DFT results

interstitial O near the interface of SiO2 on Si0.5Ge0.5(001) strained to Si, 2.4 Å into the amorphous SiO2 from interface 1, bonded to 2 Si at charge 0, bonded to 2 Si at charge -2 by TASK (remark: one site in one model; shallow levels aren't counted; includes a wider rearrangement of the stack; its depth differs with its charge) => thermodynamically stable charge state for all Fermi levels in the Si0.5Ge0.5 gap -2 e